{"compound": "NiAu4Ag", "space_group": "P4/mmm", "method": "r²SCAN", "lowest optical phonon at the zone centre (negative if imaginary) [cm⁻¹]": 45.92}
{"compound": "Ca2 P1 Si1 Sn2", "space_group": "P4mm, #99", "method": "PET-MAD-S 1.6 (machine-learned potential)", "lowest optical phonon at the zone centre (negative if imaginary) [cm⁻¹]": 50.36}
{"compound": "ordered CaCuP0.5As0.5", "space_group": "P-6m2, #187", "system": "under uniaxial strain of -0.8% in the [1-100] direction", "method": "PBEsol", "lowest optical phonon at the zone centre (negative if imaginary) [cm⁻¹]": 91.29}
{"compound": "Ag1 Na1 S1", "space_group": "Cmme, #67", "method": "MACE-MPA-0 (machine-learned potential)", "lowest optical phonon at the zone centre (negative if imaginary) [cm⁻¹]": 42.34}
{"compound": "ScHf2Ir3", "space_group": "P4/mmm", "method": "PBEsol", "lowest optical phonon at the zone centre (negative if imaginary) [cm⁻¹]": 60.93}
{"compound": "Ag2InGaO4", "space_group": "Pnnm", "method": "PET-MAD-S 1.6+D3(BJ) (machine-learned potential)", "lowest optical phonon at the zone centre (negative if imaginary) [cm⁻¹]": 23.78, "mean lattice thermal conductivity at 300 K [W/(m K)]": 10.97, "mean lattice thermal conductivity at 300 K with a single isotope of each element [W/(m K)]": 11.04}
{"compound": "ilmenite-type ZnSiO3", "system": "under uniaxial strain of -0.75% in the [1-100] direction", "method": "MACE-MPA-0 (machine-learned potential)", "lowest optical phonon at the zone centre (negative if imaginary) [cm⁻¹]": 128.1}
{"compound": "As4 Be1 Mg1 Pb2", "space_group": "I-4, #82", "method": "PET-OMAD-S (machine-learned potential)", "lowest optical phonon at the zone centre (negative if imaginary) [cm⁻¹]": 46.21}
{"compound": "C1 S14", "space_group": "R-3m, #166", "system": "P = 1.5 GPa", "method": "BEEF-vdW", "lowest optical phonon at the zone centre (negative if imaginary) [cm⁻¹]": 32.80}
{"compound": "wurtzite Si0.5Ge0.5", "system": "under +2.4% shear between [11-20] and [0001]", "method": "Tersoff (force field)", "lowest optical phonon at the zone centre (negative if imaginary) [cm⁻¹]": 125.2}
{"compound": "In3 Ni3 Rh3 Sc1 Y2", "space_group": "Imm2, #44", "method": "PET-OMAD-S (machine-learned potential)", "lowest optical phonon at the zone centre (negative if imaginary) [cm⁻¹]": 60.21}
{"compound": "ordered In0.5Ga2.5BSb4", "space_group": "R3m, #160", "system": "under uniaxial strain of -3% in the [11-20] direction", "method": "PBEsol", "lowest optical phonon at the zone centre (negative if imaginary) [cm⁻¹]": 21.98}
{"compound": "Cu1 Sc1 Te2", "space_group": "R3m, #160", "method": "PBEsol", "lowest optical phonon at the zone centre (negative if imaginary) [cm⁻¹]": 69.14}
{"compound": "CaCuO2", "space_group": "P4/mmm", "system": "+1.5% uniaxial strain along [110], other dimensions held", "method": "HSE06", "lowest optical phonon at the zone centre (negative if imaginary) [cm⁻¹]": 162.0}
{"compound": "ordered In0.8Ga0.2As0.8Sb0.2", "space_group": "I-4m2, #119", "system": "(001)-plane biaxial strain: +0.75%", "method": "r²SCAN", "lowest optical phonon at the zone centre (negative if imaginary) [cm⁻¹]": 37.83}
{"compound": "Ba1 Ge1 Zn1", "space_group": "P63/mmc, #194", "system": "(0001) biaxial strain, ε_∥ = +2.4%, ε_⊥ = 0", "method": "HSE06", "lowest optical phonon at the zone centre (negative if imaginary) [cm⁻¹]": 61.84}